Simulation summary

| Formula | Symmetry | Method | Self-consistent anisotropy field in PBE [T] | Self-consistent magnetic hardness κ in PBE | Self-consistent bound on the energy product in PBE [kJ/m³] | Magnetisation μ0M in PBE [T] |
|---|---|---|---|---|---|---|
| ScMnBi2 | #164 | GGA-PBE | 22.3 | 5.08 | 37 | 0.43 |
| Fe2Ir2Al | #139 | GGA-PBE | 20.2 | 2.89 | 291 | 1.21 |